Relaxed structures from a DFT study of the reaction N2H4 → NHNH2* + H* (dissociative adsorption) on bare Re(0001)

They can include metastable forms and reference structures, such as a clean host or a free molecule. Learned potentials proposed many of the starting structures, and made any amorphous part.

A slab (H4N2Re64), relaxed in r2SCAN+rVV10 with the first 32 atoms held:
70
Lattice="11.006 0 0 -5.503 9.5315 0 0 0 22.5" pbc="T T F"
Re 0 1.589 6
Re 2.752 1.589 6
Re 5.503 1.589 6
Re 8.255 1.589 6
Re -1.376 3.971 6
Re 1.376 3.971 6
Re 4.127 3.971 6
Re 6.879 3.971 6
Re -2.752 6.354 6
Re 0 6.354 6
Re 2.752 6.354 6
Re 5.503 6.354 6
Re -4.127 8.737 6
Re -1.376 8.737 6
Re 1.376 8.737 6
Re 4.127 8.737 6
Re 1.376 0.794 8.226
Re 4.127 0.794 8.226
Re 6.879 0.794 8.226
Re 9.63 0.794 8.226
Re 0 3.177 8.226
Re 2.752 3.177 8.226
Re 5.503 3.177 8.226
Re 8.255 3.177 8.226
Re -1.376 5.56 8.226
Re 1.376 5.56 8.226
Re 4.127 5.56 8.226
Re 6.879 5.56 8.226
Re -2.752 7.943 8.226
Re 0 7.943 8.226
Re 2.752 7.943 8.226
Re 5.503 7.943 8.226
Re 0.01 1.595 10.545
Re 2.744 1.58 10.523
Re 5.504 1.588 10.517
Re 8.246 1.59 10.508
Re -1.372 3.972 10.519
Re 1.364 3.97 10.524
Re 4.131 3.973 10.511
Re 6.877 3.972 10.519
Re -2.753 6.354 10.509
Re -0.002 6.356 10.522
Re 2.752 6.355 10.517
Re 5.502 6.353 10.519
Re -4.125 8.74 10.518
Re -1.375 8.734 10.522
Re 1.375 8.737 10.523
Re 4.125 8.73 10.508
Re 4.135 0.798 12.603
Re 6.873 0.791 12.617
Re 9.59 0.772 12.574
Re 2.794 3.202 12.578
Re 5.51 3.175 12.619
Re 8.244 3.171 12.605
Re -1.375 5.558 12.607
Re 1.383 5.564 12.605
Re 4.129 5.567 12.62
Re 6.888 5.565 12.611
Re -2.753 7.943 12.607
Re -0.005 7.939 12.613
Re 2.746 7.939 12.616
Re 5.493 7.936 12.605
Re 1.371 0.805 12.682
Re 0.007 3.168 12.684
N 1.024 1.324 14.859
N 0.308 2.617 14.861
H 0.436 0.626 15.311
H 1.885 1.417 15.396
H -0.573 2.508 15.36
H 0.874 3.307 15.352

A slab (H4N2Re64), relaxed in r2SCAN+rVV10 with the first 32 atoms held:
70
Lattice="11.006 0 0 -5.503 9.5315 0 0 0 22.5" pbc="T T F"
Re 0 1.589 6
Re 2.752 1.589 6
Re 5.503 1.589 6
Re 8.255 1.589 6
Re -1.376 3.971 6
Re 1.376 3.971 6
Re 4.127 3.971 6
Re 6.879 3.971 6
Re -2.752 6.354 6
Re 0 6.354 6
Re 2.752 6.354 6
Re 5.503 6.354 6
Re -4.127 8.737 6
Re -1.376 8.737 6
Re 1.376 8.737 6
Re 4.127 8.737 6
Re 1.376 0.794 8.226
Re 4.127 0.794 8.226
Re 6.879 0.794 8.226
Re 9.63 0.794 8.226
Re 0 3.177 8.226
Re 2.752 3.177 8.226
Re 5.503 3.177 8.226
Re 8.255 3.177 8.226
Re -1.376 5.56 8.226
Re 1.376 5.56 8.226
Re 4.127 5.56 8.226
Re 6.879 5.56 8.226
Re -2.752 7.943 8.226
Re 0 7.943 8.226
Re 2.752 7.943 8.226
Re 5.503 7.943 8.226
Re -0.004 1.589 10.513
Re 2.762 1.582 10.527
Re 5.493 1.581 10.527
Re 8.258 1.588 10.513
Re -1.376 3.97 10.522
Re 1.373 3.974 10.514
Re 4.127 3.974 10.513
Re 6.881 3.974 10.514
Re -2.754 6.351 10.513
Re 0.002 6.351 10.513
Re 2.751 6.353 10.523
Re 5.504 6.354 10.522
Re -4.13 8.735 10.515
Re 1.378 8.736 10.515
Re 4.127 8.737 10.522
Re -1.376 8.752 10.533
Re 1.36 0.796 12.596
Re 6.894 0.796 12.597
Re 9.63 0.793 12.616
Re 0.001 3.175 12.612
Re 2.742 3.189 12.594
Re 5.513 3.189 12.592
Re 8.253 3.174 12.612
Re -1.376 5.559 12.61
Re 1.377 5.559 12.618
Re 4.127 5.557 12.612
Re 6.877 5.559 12.616
Re -2.757 7.925 12.595
Re 0.006 7.924 12.595
Re 2.749 7.943 12.612
Re 5.505 7.943 12.612
Re 4.127 0.796 12.716
N 4.133 0.755 14.959
H 3.33 0.22 15.282
H 4.944 0.232 15.281
H 3.312 2.504 15.412
H 4.919 2.524 15.4
N 4.124 1.985 15.75

A slab (H4N2Re64), relaxed in r2SCAN+rVV10 with the first 32 atoms held:
70
Lattice="11.006 0 0 -5.503 9.5315 0 0 0 22.5" pbc="T T F"
Re 0 1.589 6
Re 2.752 1.589 6
Re 5.503 1.589 6
Re 8.254 1.589 6
Re -1.376 3.971 6
Re 1.376 3.971 6
Re 4.127 3.971 6
Re 6.879 3.971 6
Re -2.752 6.354 6
Re 0 6.354 6
Re 2.752 6.354 6
Re 5.503 6.354 6
Re -4.127 8.737 6
Re -1.376 8.737 6
Re 1.376 8.737 6
Re 4.127 8.737 6
Re 1.376 0.794 8.226
Re 4.127 0.794 8.226
Re 6.879 0.794 8.226
Re 9.63 0.794 8.226
Re 0 3.177 8.226
Re 2.752 3.177 8.226
Re 5.503 3.177 8.226
Re 8.254 3.177 8.226
Re -1.376 5.56 8.226
Re 1.376 5.56 8.226
Re 4.127 5.56 8.226
Re 6.879 5.56 8.226
Re -2.752 7.943 8.226
Re 0 7.943 8.226
Re 2.752 7.943 8.226
Re 5.503 7.943 8.226
Re -0.009 1.591 10.506
Re 2.762 1.596 10.547
Re 5.494 1.578 10.526
Re 8.255 1.588 10.517
Re -1.377 3.971 10.52
Re 1.381 3.973 10.52
Re 4.117 3.971 10.52
Re 6.883 3.973 10.509
Re -2.752 6.353 10.518
Re 0 6.354 10.508
Re 2.749 6.356 10.522
Re 5.503 6.355 10.516
Re -4.132 8.73 10.507
Re -1.374 8.739 10.518
Re 1.376 8.735 10.521
Re 4.125 8.738 10.523
Re 1.339 0.766 12.572
Re 6.889 0.798 12.604
Re 9.626 0.791 12.616
Re -0.012 3.172 12.604
Re 5.548 3.199 12.574
Re 8.261 3.175 12.621
Re -1.367 5.567 12.609
Re 1.372 5.559 12.609
Re 4.133 5.563 12.604
Re 6.88 5.567 12.617
Re -2.76 7.937 12.604
Re 0 7.946 12.607
Re 2.746 7.94 12.613
Re 5.496 7.937 12.616
Re 4.118 0.802 12.69
Re 2.759 3.173 12.681
N 3.867 1.413 14.87
N 2.951 2.56 14.862
H 2.028 2.221 15.132
H 4.781 1.747 15.171
H 3.545 0.706 15.53
H 3.25 3.261 15.54

A slab (H4N2Re64), relaxed in r2SCAN+rVV10 with the first 32 atoms held:
70
Lattice="11.006 0 0 -5.503 9.5315 0 0 0 22.5" pbc="T T F"
Re 0 1.589 6
Re 2.752 1.589 6
Re 5.503 1.589 6
Re 8.255 1.589 6
Re -1.376 3.971 6
Re 1.376 3.971 6
Re 4.127 3.971 6
Re 6.879 3.971 6
Re -2.752 6.354 6
Re 0 6.354 6
Re 2.752 6.354 6
Re 5.503 6.354 6
Re -4.127 8.737 6
Re -1.376 8.737 6
Re 1.376 8.737 6
Re 4.127 8.737 6
Re 1.376 0.794 8.226
Re 4.127 0.794 8.226
Re 6.879 0.794 8.226
Re 9.63 0.794 8.226
Re 0 3.177 8.226
Re 2.752 3.177 8.226
Re 5.503 3.177 8.226
Re 8.255 3.177 8.226
Re -1.376 5.56 8.226
Re 1.376 5.56 8.226
Re 4.127 5.56 8.226
Re 6.879 5.56 8.226
Re -2.752 7.943 8.226
Re 0 7.943 8.226
Re 2.752 7.943 8.226
Re 5.503 7.943 8.226
Re 0.005 1.59 10.511
Re 2.761 1.59 10.519
Re 8.252 1.587 10.504
Re -1.372 3.975 10.521
Re 1.372 3.973 10.518
Re 4.13 3.966 10.516
Re 6.886 3.968 10.514
Re 0.001 6.35 10.522
Re 2.753 6.35 10.51
Re -2.753 6.353 10.513
Re 5.502 6.352 10.516
Re -4.128 8.731 10.519
Re -1.369 8.738 10.547
Re 1.377 8.733 10.508
Re 4.131 8.737 10.517
Re 5.509 1.587 10.589
Re 1.376 0.798 12.603
Re 9.639 0.788 12.595
Re -0.005 3.166 12.621
Re 2.703 3.205 12.585
Re 8.275 3.184 12.596
Re 6.878 5.54 12.597
Re -1.39 5.561 12.62
Re 1.381 5.574 12.617
Re 4.131 5.557 12.606
Re -2.769 7.936 12.613
Re 0.037 7.903 12.614
Re 2.764 7.938 12.591
Re 5.514 7.937 12.61
Re 4.074 0.837 12.725
Re 6.934 0.766 12.661
Re 5.475 3.22 12.698
H -1.365 8.729 13.715
N 5.061 1.891 14.314
N 6.252 1.183 14.741
H 4.516 2.217 15.109
H 6.01 0.359 15.29
H 6.863 1.8 15.274

A slab (H4N2Re64), relaxed in r2SCAN+rVV10 with the first 32 atoms held:
70
Lattice="11.006 0 0 -5.503 9.5315 0 0 0 22.5" pbc="T T F"
Re 0 1.589 6
Re 2.752 1.589 6
Re 5.503 1.589 6
Re 8.255 1.589 6
Re -1.376 3.971 6
Re 1.376 3.971 6
Re 4.127 3.971 6
Re 6.879 3.971 6
Re -2.752 6.354 6
Re 0 6.354 6
Re 2.752 6.354 6
Re 5.503 6.354 6
Re -4.127 8.737 6
Re -1.376 8.737 6
Re 1.376 8.737 6
Re 4.127 8.737 6
Re 1.376 0.794 8.226
Re 4.127 0.794 8.226
Re 6.879 0.794 8.226
Re 9.63 0.794 8.226
Re 0 3.177 8.226
Re 2.752 3.177 8.226
Re 5.503 3.177 8.226
Re 8.255 3.177 8.226
Re -1.376 5.56 8.226
Re 1.376 5.56 8.226
Re 4.127 5.56 8.226
Re 6.879 5.56 8.226
Re -2.752 7.943 8.226
Re 0 7.943 8.226
Re 2.752 7.943 8.226
Re 5.503 7.943 8.226
Re 2.741 1.591 10.549
Re 5.505 1.591 10.54
Re 8.25 1.585 10.51
Re -1.383 3.97 10.505
Re 1.373 3.962 10.546
Re 4.13 3.973 10.502
Re 6.878 3.974 10.52
Re -2.751 6.355 10.508
Re -0.001 6.359 10.511
Re 2.753 6.354 10.508
Re 5.505 6.358 10.518
Re -4.135 8.735 10.506
Re -1.376 8.738 10.513
Re 1.375 8.737 10.526
Re 4.126 8.733 10.506
Re 0.005 1.593 10.569
Re 4.103 0.751 12.609
Re 6.901 0.774 12.63
Re 9.584 0.769 12.583
Re 2.769 3.197 12.639
Re 5.514 3.21 12.618
Re 8.274 3.171 12.613
Re -1.371 5.536 12.599
Re 1.368 5.583 12.589
Re 4.126 5.57 12.596
Re 6.891 5.565 12.601
Re -0.013 7.928 12.615
Re 2.745 7.936 12.602
Re -2.769 7.96 12.591
Re 5.499 7.958 12.616
Re 1.384 0.814 12.727
Re 0.012 3.165 12.728
H 5.493 1.575 13.675
N 0.946 2.139 14.369
N 2.156 2.838 14.774
H 0.411 1.827 15.177
H 2.763 2.221 15.313
H 1.927 3.671 15.314

A slab (H4N2Re64), relaxed in r2SCAN+rVV10 with the first 32 atoms held:
70
Lattice="11.006 0 0 -5.503 9.5315 0 0 0 22.5" pbc="T T F"
Re 0 1.589 6
Re 2.752 1.589 6
Re 5.503 1.589 6
Re 8.255 1.589 6
Re -1.376 3.971 6
Re 1.376 3.971 6
Re 4.127 3.971 6
Re 6.879 3.971 6
Re -2.752 6.354 6
Re 0 6.354 6
Re 2.752 6.354 6
Re 5.503 6.354 6
Re -4.127 8.737 6
Re -1.376 8.737 6
Re 1.376 8.737 6
Re 4.127 8.737 6
Re 1.376 0.794 8.226
Re 4.127 0.794 8.226
Re 6.879 0.794 8.226
Re 9.63 0.794 8.226
Re 0 3.177 8.226
Re 2.752 3.177 8.226
Re 5.503 3.177 8.226
Re 8.255 3.177 8.226
Re -1.376 5.56 8.226
Re 1.376 5.56 8.226
Re 4.127 5.56 8.226
Re 6.879 5.56 8.226
Re -2.752 7.943 8.226
Re 0 7.943 8.226
Re 2.752 7.943 8.226
Re 5.503 7.943 8.226
Re 0.002 1.592 10.52
Re 5.496 1.594 10.524
Re 8.25 1.589 10.515
Re -1.381 3.972 10.521
Re 1.375 3.969 10.5
Re 4.127 3.973 10.499
Re 6.883 3.97 10.52
Re -2.755 6.352 10.521
Re -0.002 6.356 10.509
Re 2.753 6.359 10.516
Re 5.505 6.355 10.51
Re -4.123 8.74 10.522
Re 1.378 8.735 10.517
Re 4.127 8.739 10.515
Re 2.752 1.599 10.587
Re -1.378 8.745 10.55
Re 6.862 0.802 12.607
Re 9.646 0.8 12.603
Re -0.018 3.193 12.595
Re 2.747 3.242 12.638
Re 5.518 3.189 12.593
Re 8.249 3.159 12.621
Re -1.364 5.55 12.619
Re 1.372 5.57 12.586
Re 4.128 5.574 12.597
Re 6.866 5.56 12.615
Re -2.78 7.869 12.607
Re 0.041 7.92 12.614
Re 2.754 7.956 12.61
Re 5.505 7.951 12.598
Re 1.344 0.751 12.714
Re 4.144 0.787 12.731
H -1.343 8.653 13.684
N 2.721 1.131 14.309
N 2.713 2.512 14.737
H 2.727 0.496 15.105
H 1.867 2.727 15.263
H 3.544 2.727 15.286

A slab (H4N2Re64), relaxed in r2SCAN+rVV10 with the first 32 atoms held:
70
Lattice="11.006 0 0 -5.503 9.5315 0 0 0 22.5" pbc="T T F"
Re 0 1.589 6
Re 2.752 1.589 6
Re 5.503 1.589 6
Re 8.254 1.589 6
Re -1.376 3.971 6
Re 1.376 3.971 6
Re 4.127 3.971 6
Re 6.879 3.971 6
Re -2.752 6.354 6
Re 0 6.354 6
Re 2.752 6.354 6
Re 5.503 6.354 6
Re -4.127 8.737 6
Re -1.376 8.737 6
Re 1.376 8.737 6
Re 4.127 8.737 6
Re 1.376 0.794 8.226
Re 4.127 0.794 8.226
Re 6.879 0.794 8.226
Re 9.63 0.794 8.226
Re 0 3.177 8.226
Re 2.752 3.177 8.226
Re 5.503 3.177 8.226
Re 8.254 3.177 8.226
Re -1.376 5.56 8.226
Re 1.376 5.56 8.226
Re 4.127 5.56 8.226
Re 6.879 5.56 8.226
Re -2.752 7.943 8.226
Re 0 7.943 8.226
Re 2.752 7.943 8.226
Re 5.503 7.943 8.226
Re 0 1.597 10.514
Re 5.5 1.593 10.547
Re 8.256 1.587 10.513
Re -1.381 3.97 10.521
Re 1.378 3.969 10.503
Re 4.131 3.973 10.509
Re 6.882 3.974 10.522
Re -2.751 6.35 10.517
Re -0.003 6.358 10.51
Re 2.75 6.359 10.516
Re 5.507 6.358 10.51
Re -4.125 8.742 10.515
Re -1.382 8.744 10.519
Re 1.381 8.741 10.518
Re 4.129 8.737 10.516
Re 2.751 1.594 10.589
Re 6.893 0.781 12.616
Re 9.647 0.804 12.596
Re -0.017 3.19 12.597
Re 5.52 3.226 12.614
Re 8.262 3.163 12.621
Re -1.364 5.561 12.618
Re 1.377 5.571 12.594
Re 4.124 5.574 12.589
Re 6.863 5.557 12.615
Re -2.751 7.885 12.583
Re -0.004 7.94 12.603
Re 5.505 7.947 12.607
Re 2.751 7.955 12.61
Re 1.351 0.747 12.697
Re 4.117 0.725 12.725
Re 2.747 3.238 12.661
H 5.503 1.598 13.717
N 2.709 1.055 14.311
N 2.727 2.44 14.74
H 2.696 0.419 15.105
H 3.563 2.641 15.289
H 1.889 2.661 15.274
